DFT results

crystal & symmetry & case & method & remark & result \\
\hline
HfO$_{2}$ & Pca2$_{1}$, no. 29 & substitutional Al on the Hf site complexed with substitutional F on the O site, charge -1, spin 1/2, on the O site with 3 Hf at a mean 2.10 Å, about C1 symmetry, nucleus: Al with 5 O at 1.89 to 2.00 Å and 1 F at 1.94 Å, part of the defect, 3.94 Å from the atom with the most spin & HSE06 & this charge is never the stable one; the electron may be partly the host's own & e²qQ/h of ²⁷Al 4.40 MHz; electric field gradient asymmetry parameter 0.62; Voronoi atomic spin population ρ 0.001 electrons; integrated p spin density inside the atomic PAW sphere 0.001 electrons \\
α-cristobalite SiO$_{2}$(101) slab bearing 4.9 single silanols (≡Si-OH) per square nanometer of surface & - & band of the Hf-O stretch of OH bonded to Hf (mixed with the bend of OH bonded to Hf; the lower in wavenumber of 2 such; 2 modes per cell) at the reacting site before the step Hf-O-H* + ZrCl4 → Hf-O-ZrCl3* + HCl (earlier: HfCl4 binds at O-H and loses Cl as HCl, then H2O replaces the grafted group's Cl with OH, releasing HCl (three times)), 1.6 nm² cell & rev-vdW-DF2 & such values missed their lab check in r2SCAN+rVV10 & harmonic vibrational frequency (intensity-weighted average) 531 cm^-1 \\